First-principles data

Formula & Space group & System & Functional & Remark & Result \\
\hline
B4 ZnO & - & Cu-on-Zn substitution paired with a N-on-O substitution (CuZn–NO), charge 0, spin 1, about C1 symmetry & hybrid DFT (HSE06) & - & net spin on all the Cu atoms 0.78 electrons; net spin on all the N atoms 0.78 electrons; net spin on all the O atoms 0.32 electrons; net spin on all the Zn atoms 0.12 electrons \\
La-doped, O-deficient tetragonal Hf0.5Zr0.5O2 (P42/nmc) with La on 6.25% of cation sites and compensating vacancies on 1.56% of O sites & - & clamped to the polar phase's (111) plane at -2% biaxial strain, in its own lowest orientation, one quasi-random Hf15Zr15La2O63 cell & r2SCAN+rVV10 & this method missed its lab check; the tetragonal cell is distorted, and is tetragonal only on average & energy relative to the polar Pca21 film -11.2 meV per formula unit \\
one additional F atom incorporated in an amorphous W2N matrix & - & in one cell, at the highest saddle of the easiest endless path, with nearby atoms W 2.07, N 2.24, N 2.27, N 2.35, W 2.49 Å away & DFT (r2SCAN) & a learned potential made the glass & imaginary vibrational frequency of F in the fixed host (lowest of three modes) 178 cm⁻¹; vibrational frequency of F in the fixed host (middle of three modes) 337 cm⁻¹; vibrational frequency of F in the fixed host (highest of three modes) 476 cm⁻¹ \\
N at the coincidence interface of Rh(111) with N-terminated TiN(111) & - & one solute atom per 1.00 nm², matched at 16:13 surface cells, rotated by 13.9°, TiN strained by -0.4% and -0.4% & DFT (r2SCAN) & not checked against measurements; an idealized interface, with no sites tried inside the TiN; the host has moments that may be an artifact & free-surface segregation energy from an interstitial site in bulk Rh (negative if bound) (solute on the Rh fracture surface) -2.23 eV \\
F3 Mo1 & R-3c & - & optB88-vdW//rev-vdW-DF2 & not checked against measurements; has imaginary modes; open d shells are described poorly without a U & formation energy -2.4 eV per atom \\
the reaction CH3CHCH2* → CH3CHCH* + H* on Si-terminated IrSi(011) (axes b < a < c) & - & - & harmonic transition-state theory on r2SCAN+rVV10//rev-vdW-DF2 & the same calculation in rev-vdW-DF2 missed its lab check on barriers & log10 of the forward rate constant in s⁻¹ (200 °C) 5.3; log10 of the forward rate constant in s⁻¹ (300 °C) 6.7; log10 of the forward rate constant in s⁻¹ (400 °C) 7.6; log10 of the backward rate constant in s⁻¹ (300 °C, per site at unit coverages) 6.2; log10 of the reaction probability per collision from the gas (300 °C) -0.1 \\
TiCp(NMe2)3 adsorbed on hydroxylated α-Al2O3(0001), with 15.3 bridging OH per nm² & - & coverage 0.73 per nm², intact & ωB97M-V//r2SCAN+rVV10 & not checked against measurements & adsorption energy (negative if bound) -1.15 eV \\
Pca21-phase HfO2 doped with 6.25% Al and 3.12% Si (cation-site basis) and containing 1.56% compensating O vacancies (O-site basis) & - & stress-free, one quasi-random Hf29Al2SiO63 cell, uniform polarization reversal with the polar and spacer layers swapping roles & HSE06 on r2SCAN+rVV10 geometries & not checked against measurements; the saddle didn't fully converge; the band's highest image may be no saddle; may be too low, as this method's own top may lie elsewhere & switching barrier 29.7 meV per formula unit \\
NH2-terminated AlN(0001) with NH3 replacing NH2 on one in four of the top Al atoms & - & F atom (in HF, which has no bond to the surface; bonded to H; donating an H bond to F) of reacted F2 (split into HF (with H from the slab, with no bond to the surface) and F (on Al)), coverage 1.00 per nm² & r2SCAN on r2SCAN+rVV10 geometries & the slab has an unscreened polarization field; other products may be lower & Bader charge of F (ground state) -0.82 e; Bader charge of F (with the core hole, counting its charge) -0.14 e; adsorbate's gain of Bader electrons with the core hole (which overstates the charge transfer) 0.09 \\
zinc blende AlN doped with 41.7% Er on the cation sites & - & stress-free, one quasi-random Al28Er20N48 cell & HSE06 on r2SCAN+rVV10 geometries & this method missed its lab check; 4f levels left out & calculated band gap (counting any defect levels) 3.4 eV \\
hafnon (HfSiO4) & - & B-on-Si substitution (BSi), charge 0, spin 1/2, about Cs symmetry, nucleus: Hf with 8 O at 2.08 to 2.37 Å, 2.37 Å from the atom with the most spin & DD-PBE0 on HSE06 geometries & - & net spin on the atom (in its Voronoi cell) -0.009 electrons \\
O-site N dopant in a-Ga2O3 & - & at an O site originally bonded to Ga at 1.83 Å, Ga at 1.90 Å, Ga at 1.93 Å & HISS & a learned potential made the glass; not checked against measurements, and a related check on crystals missed; one site in one model & transition level below conduction band (+1/-1) 1.96 eV; transition level above valence band (+1/-1) 2.52 eV \\
gaseous CuCp(py) & - & name: (cyclopentadienyl)(pyridine)copper & binary-encounter-Bethe (BEB) theory on Hartree-Fock orbitals with an ωB97M-V threshold & not checked against measurements; its ionization threshold is unsure; Hartree-Fock's electronic state may differ from DFT's & electron-impact ionization rate coefficient (Maxwellian electrons, kT = 2 eV) 2.1e-15 m³/s; electron-impact ionization rate coefficient (Maxwellian electrons, kT = 3 eV) 9.7e-15 m³/s; electron-impact ionization rate coefficient (Maxwellian electrons, kT = 5 eV) 4.3e-14 m³/s; electron-impact ionization rate coefficient (Maxwellian electrons, kT = 10 eV) 1.9e-13 m³/s \\
the reaction PO* → O* + P* on Si-terminated PtSi(011) (axes b < a < c) & - & - & harmonic transition-state theory on r2SCAN+rVV10//rev-vdW-DF2 & the same calculation in rev-vdW-DF2 missed its lab check on barriers & log10 of the forward rate constant in s⁻¹ (200 °C) 1.0; log10 of the forward rate constant in s⁻¹ (300 °C) 3.2; log10 of the forward rate constant in s⁻¹ (400 °C) 4.7 \\
a Si dangling bond (backed by three N) near the interface of Si3N4 on the polar faces of GaN & - & 5.1 Å into the amorphous Si3N4 from interface 2, the N face, (000-1), of GaN against Si3N4, total charge +1, reaction: Si-H + H on an anion → bare Si + H2 & r2SCAN + harmonic transition-state theory & one path at one site in one model; the H2 is bound to the site; only H's modes are counted; no tunnelling; not checked against measurements & kinetic isotope effect on the forward rate, hydrogen over deuterium (at 125 °C) 4.1; kinetic isotope effect on the forward rate, hydrogen over deuterium (at 400 °C) 2.2 \\
4H-SiC(0001), with one H on each top Si atom & - & etch step (*C)3SiH + I(g) → (*C)3Si• + HI(g) (I• taking H), 0.98 nm² cell & HSE06-D3(BJ)//r2SCAN+rVV10 & on the hexagonally stacked one of this polytype's two terraces & calculated gap of the thin slab with its surface states (before the step) 3.44 eV; highest occupied level of the slab (before the step, relative to vacuum) -6.51 eV; lowest unoccupied level of the slab (before the step, relative to vacuum) -3.07 eV; calculated gap of the thin slab with its surface states (after the step, with any gaseous product gone) 2.21 eV; highest occupied level of the slab (after the step, with any gaseous product gone, relative to vacuum) -5.64 eV; lowest unoccupied level of the slab (after the step, with any gaseous product gone, relative to vacuum) -3.43 eV \\
SiClCH3(ads) → CH3(ads) + SiCl(ads) on Ir(111) & - & - & rev-vdW-DF2 & - & C-Si distance in the transition state (breaking bond) 2.17 Å; magnitude of the transition state's imaginary frequency (rigid slab) 131 cm-1; net Bader charge on the adsorbate in the transition state 0.95 e; zero-point correction to the forward barrier -0.03 eV \\
sigma-5 (310)[001] symmetric tilt grain boundary in fcc Cu with B impurity & - & substituting on the most compressed Cu site, one solute atom per 0.81 nm² & DFT (r2SCAN) & this method missed its lab check & segregation energy from an interstitial site in bulk Cu (negative if bound) -0.85 eV \\
unimolecular decomposition of SbOBr(g) to SbO(g) and Br(g) & - & - & B2GP-PLYP-D3(BJ)//ωB97X-D3(BJ) & not checked against measurements & bond dissociation energy at 0 K 2.83 eV \\
Ge (Fd-3m) doped with 1.56 at.% substitutional P (6.8×10²⁰ cm⁻³) & - & periodic array of neutral dopants, at the undoped r2SCAN lattice & DFT (r2SCAN) & rough, as the carriers share unlike valleys & mean linear lattice strain if the cell were freed 0.061 %; linear lattice strain per dopant density 0.89 Å³ \\
gas-phase dissociative ionization e⁻ + WCp(CO) → W(CO) + Cp⁺ + 2 e⁻ & - & - & r2SCAN-D4//ωB97X-D3(BJ) & not checked against measurements; a ground state's spin is unsure & thermochemical threshold energy at 0 K 12.61 eV \\
regular indium-oxygen bond near the interface of amorphous HfO2 on amorphous InGaZn4O7 & - & 0.7 Å into the amorphous InGaZn4O7 from interface 2, total charge 0, reaction: among the atoms of In-O + HF, a step that breaks Ga-F, Zn-O, Zn-O, Zn-O, O-Hf, Hf-O, Hf-O and O-H and forms Zn-F, Zn-O, Zn-O, O-Hf, O-Hf, Hf-O, Hf-O and O-H & RPBE & one path at one site in one model; an end point may not be fully relaxed; may include a change elsewhere in the stack; not checked against measurements & reaction energy (final less initial state) 0.32 eV \\
CoH(PF3)4(ad) → Co(PF3)4(ad) + H(ad) on Al/Co-terminated CoAl(110) precovered with PF3 at 1.9 × 10¹⁴ cm⁻² & - & 1.6 nm² cell & harmonic transition-state theory on optB88-vdW//rev-vdW-DF2 & the same calculation in rev-vdW-DF2 missed its lab check on clean surfaces' barriers; the program warned about an electronic state; may be too fast, as any rise to the separated fragments isn't counted & log10 of the forward rate constant in s⁻¹ (200 °C) 10.0; log10 of the forward rate constant in s⁻¹ (300 °C) 10.6; log10 of the forward rate constant in s⁻¹ (400 °C) 11.0; log10 of the reaction probability per collision from the gas (300 °C, if the layer doesn't block it) -0.1 \\
amorphous 2:1:1 indium-gallium-zinc oxide & - & Zn atom (bonded to 4 O; 3.35 Å from the defect) at an O vacancy holding one H (charge +1; as H on metal; the missing O was bonded to 1 Ga and 2 Zn; nearest metals Ga at 1.9 Å, Zn at 2.0 Å, Zn at 2.8 Å, Zn at 3.0 Å and Zn at 3.3 Å) & DFT (r2SCAN) & not checked against measurements; a learned potential made the glass; without the cell's charged background, about 0.2 eV higher per unit of positive charge; with the core hole its sign may differ & initial-state Zn 1s binding-energy shift (relative to its element's mean in the defect-free film) -0.22 eV; initial-state Zn 1s binding-energy shift (relative to the same atom without the defect) 0.14 eV \\